Calculated properties

1. rs-MgO (16-f.u. supercell, 4 Mg replaced with Be), one quasi-random cell, (001) film clamped to the lattice of NbN, space group P1: r2SCAN+rVV10 (remark: not checked against measurements; the rock-salt cell is far from its ideal form) mean in-plane stress σ_∥ (tension positive) 0.3 GPa